{"formula": "InCuPd", "sg": "#156", "xc": "DFT (LDA)", "density [g/cm³]": 10.53, "mean distance to the nearest neighbour [Å]": 2.622, "lattice constant a [Å]": 4.371, "lattice constant c [Å]": 5.429, "mean distance from the Pd site to its 14 nearest neighbours [Å]": 2.873}